When an O atom (neighbours Ga at 1.93 Å (which has 3 O), In at 2.06 Å (5 O), In at 2.08 Å (4 O); 2.99 Å from the defect) at an O vacancy (charge 0; the missing O was bonded to 1 In, 1 Ga and 1 Zn; nearest metals Ga at 1.7 Å, Zn at 1.8 Å, Zn at 2.6 Å, In at 2.9 Å and Ga at 3.7 Å) in amorphous oxide with a metal composition of In:Ga:Zn = 2:1:2 is calculated with r2SCAN ΔSCF (remark: not checked against measurements; a learned potential made the glass), the O 1s core-level binding energy shift relative to the O average in the defect-free film is -0.04 eV. We ran PBEsol ΔSCF on HSE06 geometries on an O atom (bonded to 2 Si at 1.65 to 1.66 Å with an angle of 140°; 2.6 Å from the defect's centre; 2.9 Å into the amorphous SiO2 from the Si/SiO2 interface at the channel's upper face) at an O vacancy (charge 0; 2.2 Å into the amorphous SiO2 from the Si/SiO2 interface at the channel's upper face) in a stack of ZrO2/SiO2/(001) Si heterostructure (remark: atoms' shifts narrowly missed their lab check; one small model of the interface) and found that its O 1s core-electron binding energy (CEBE) minus its mean inside the amorphous SiO2 on the channel's top face without the defect is -0.35 eV, its initial-state contribution to the O 1s core-level shift, referenced to the mean line in the defect-free amorphous SiO2 on the channel's upper face is -0.11 eV and its ΔEFS(O 1s) relative to the mean line in defect-free amorphous SiO2 on the channel's upper face is -0.24 eV. We ran HSE06 ΔSCF on an O atom (bonded to 2 Al at 1.76 to 1.86 Å and 1 Ga at 2.12 Å; 2.5 Å from the defect's centre; 1.2 Å into the amorphous Al2O3 from the interface) at interstitial H (charge -1; 1.1 Å into the amorphous Al2O3 from the interface) in a stack of amorphous Al2O3 on the (-201) surface of β-Ga2O3 (remark: atoms' shifts narrowly missed their lab check; one small model of the interface; the glass has partly ordered) and found that its O 1s chemical shift relative to the same atom in the absence of the defect is -0.95 eV. We ran PBEsol ΔSCF on HSE06 geometries on an O atom (bonded to 3 Hf at 2.05 to 2.19 Å; 5.4 Å from the defect's centre; 4.1 Å into the amorphous HfO2 from the interface) at an O vacancy with added 2 F (charge 0; 0.8 Å into the amorphous HfO2 from the interface) in a stack of a-HfO2/a-InGaZnO4 stack (remark: atoms' shifts narrowly missed their lab check; one small model of the interface; includes a wider rearrangement of the stack; atoms move off their sites) and found that its O 1s core-electron binding energy shift (ΔCEBE), zeroed at the interior average of the amorphous HfO2 film without the defect is -0.49 eV, its initial-state part of ΔEB(O 1s) w.r.t. the mean EB of interior sites in amorphous HfO2 with the defect absent is -0.49 eV and its core-hole relaxation contribution to the O 1s chemical shift vs. the defect-free a-HfO2 interior average is 0.00 eV. When an O atom (of a hydroxyl; neighbours Ga at 1.98 Å (which has 5 O), In at 2.03 Å (4 O); H at 0.990 Å; 0.99 Å from the defect) at interstitial H (charge +1; as a hydroxyl; nearest metals In at 2.4 Å, Ga at 2.4 Å, Ga at 2.5 Å, In at 2.6 Å and In at 3.8 Å) in amorphous In-Ga oxide (In:Ga = 1:1) is calculated with r2SCAN ΔSCF (remark: a learned potential made the glass; without the cell's charged background, about 0.2 eV higher per unit of positive charge), the O 1s core-level binding energy shift relative to the O average in the defect-free film is 1.60 eV. We ran HSE06 ΔSCF on an O atom (bonded to 2 Si at 1.62 to 1.65 Å with an angle of 135°; 3.3 Å from the defect's centre; 1.1 Å into the amorphous SiO2 from the interface) at a Si vacancy (charge 0; 2.0 Å into the Si0.75Ge0.25 from the interface) in a stack of SiO2 on Si0.75Ge0.25(001) pseudomorphic to Si (remark: atoms' shifts narrowly missed their lab check; one small model of the interface; the alloy is an ordered stand-in; atoms move off their sites) and found that its O 1s core-electron binding energy shift (ΔCEBE), zeroed at the interior average of the amorphous SiO2 film without the defect is -0.72 eV. When the H-P pair (H_i–P_Si) in ZrSiO4 (I4_1/amd, No. 141) (charge -2, atom: O with 2 Zr at 1.93 to 2.04 Å, 2.1 Å from the defect) is calculated with r2SCAN ΔSCF (remark: such values missed their lab check), the EB(O 1s) − EB(O 1s, perfect crystal) is -2.66 eV, the initial-state O 1s binding-energy shift with respect to the pristine crystal is -1.97 eV and the screening contribution to the O 1s binding-energy shift with respect to the pristine crystal is -0.69 eV. When an O atom (bonded to 1 Al at 1.80 Å, 1 Ga at 1.87 Å and 1 In at 2.20 Å; 0.2 Å into the amorphous Al2O3 from the interface) in a stack of a-Al2O3/a-In3GaZn2O8 stack is calculated with r2SCAN ΔSCF on HSE06 geometries (remark: atoms' shifts narrowly missed their lab check; one small model of the interface), the O 1s core-level shift with respect to the mean binding energy in the a-Al2O3 interior is -0.17 eV. When an O atom (neighbours Ga at 1.84 Å (which has 4 O), Ga at 1.87 Å (4 O), Zn at 1.93 Å (4 O)) in amorphous oxide of Ga and Zn in the atomic ratio 2:1 (quenched, defect-free, sample ID 5) is calculated with LAK ΔSCF on r2SCAN geometries (remark: not checked against measurements; a learned potential made the glass), the O 1s core-level binding energy shift relative to the O average in the defect-free film is 0.16 eV. We ran PBEsol ΔSCF on r2SCAN+rVV10 geometries on a surface O atom (bonded to 2 H and 2 La; donating 2 H bonds to O; 0.3 Å above the adsorbate-free surface's top heavy atom) beside reacted HCl (split into Cl (on La) and H (on O)) on hydroxylated (0001) surface of hexagonal La2O3 with 10.0 OH groups per nm² (coverage 0.83 × 10¹⁴ cm⁻²) (remark: its lab check passed, but had no case like this; one of several forms of this termination; the surface is metastable, as it has a lower form; the substrate's O line converged slowly; other products may be lower; a little less sure, as it converged slowly) and found that its ΔBE(O 1s) vs. the substrate peak is 3.72 eV. We ran RPBE ΔSCF on r2SCAN+rVV10 geometries on an O atom (bonded to S, and to Ru of the surface) of intact adsorbed SOCl2 on Ru(0001), with a quarter layer of O in hcp hollows (2×2) (coverage 0.99 per nm²) (remark: not checked against measurements; at best metastable, as a reacted form is lower) and found that its O 1s binding energy shift relative to O bonded to S in gas-phase SOCl2 (work function of the adsorbate-free surface added) is -2.28 eV. We ran HSE06 ΔSCF on r2SCAN geometries on an O atom (neighbours Ga at 1.86 Å (which has 4 O), In at 2.02 Å (4 O), In at 2.34 Å (5 O); 1.7 Å from the defect) at an O vacancy (charge +2; the missing O was bonded to 2 In and 1 Ga; nearest metals In at 1.6 Å, Ga at 2.6 Å, In at 2.6 Å, Ga at 3.1 Å and Ga at 3.6 Å) in amorphous oxide of In and Ga in the atomic ratio 1:2 (remark: not checked against measurements; a learned potential made the glass; includes a lasting rearrangement of the glass; without the cell's charged background, about 0.2 eV higher per unit of positive charge) and found that its O 1s core-level binding energy shift relative to the O average in the defect-free film is 0.21 eV. We ran HSE06 ΔSCF on r2SCAN geometries on an O atom (neighbours Ga at 1.82 Å (which has 4 O), Ga at 1.86 Å (4 O), Ga at 2.13 Å (5 O); 3.87 Å from the defect) at an O vacancy holding one H (charge -1; as H on metal; the missing O was bonded to 3 Ga; nearest metals Ga at 1.7 Å, Ga at 1.9 Å, Ga at 2.1 Å, Ga at 3.1 Å and Ga at 3.3 Å) in amorphous Ga2O3 (remark: not checked against measurements; a learned potential made the glass; metals trap two of the electrons; includes a lasting rearrangement of the glass; without the cell's charged background, about 0.2 eV higher per unit of positive charge) and found that its O 1s core-level binding energy shift relative to the O average in the defect-free film is -0.01 eV. When an O atom (bonded to 1 H at 0.96 Å and 2 Hf at 2.12 to 2.16 Å; bonded to the added H; 0.2 Å into the monoclinic HfO2 from the interface) at an O vacancy with added 2 H (charge +4; 0.1 Å into the amorphous SiO2 from the interface) in a stack of amorphous SiO2 with a monoclinic HfO2(001) overlayer is calculated with HSE06 ΔSCF (remark: atoms' shifts narrowly missed their lab check; one small model of the interface; the passivant doesn't stay bonded at the defect), the O 1s chemical shift relative to the same atom in the absence of the defect is 4.08 eV. When an O atom (neighbours Zn at 1.86 Å (which has 4 O), Ga at 2.01 Å (5 O), Zn at 2.02 Å (4 O), Zn at 2.36 Å (4 O); 2.51 Å from the defect) at interstitial H (charge -1; as H on metal; nearest metals Zn at 1.6 Å, Zn at 1.7 Å, Zn at 2.8 Å, Zn at 2.8 Å and Ga at 3.0 Å) in amorphous In-Ga-Zn oxide (In:Ga:Zn = 2:1:3) is calculated with HSE06 ΔSCF on r2SCAN geometries (remark: not checked against measurements; a learned potential made the glass; usually not the lowest form at this charge; without the cell's charged background, about 0.2 eV higher per unit of positive charge), the O 1s core-level binding energy shift relative to the O average in the defect-free film is -0.28 eV. When the O atom (of those within 4 Å) whose 1s level changes most at an O vacancy (charge +2) in amorphous oxide with a metal composition of In:Ga:Zn = 1:2:1 is calculated with r2SCAN ΔSCF (remark: not checked against measurements; a learned potential made the glass; without the cell's charged background, about 0.2 eV higher per unit of positive charge; some sites aren't minima in HSE06; some sites include a lasting rearrangement of the glass), the O 1s core-level binding energy shift relative to the O average in the defect-free film, averaged over the 3 sites bonded to 2 In and 1 Ga is -0.21 eV, the O 1s core-level binding energy shift relative to the O average in the defect-free film, averaged over the 3 sites bonded to 1 In and 2 Ga is 0.40 eV and the mean shift in O 1s core-electron binding energy (ΔCEBE) across the 4 sites whose first coordination shell is 1 In, 2 Ga and 1 Zn, measured from the O average in the defect-free film is 0.87 eV.